Simulation summary

pristine Si(100) in the p(2×2) buckled-dimer reconstruction after an uptake of 5.1 HBr nm⁻², recoil ejection of H from the surface, single recoil event of 3.932 eV, H knocked outward at 0° to the surface normal, starting 1.07 Å below the highest atom, 1 H-Si bond to the substrate, 1.18 nm² supercell at 0 K / r2SCAN molecular dynamics / F_restoring on H at t = 84.98 fs: 0.00 eV/Å / F_restoring on H at t = 96.96 fs: 0.02 eV/Å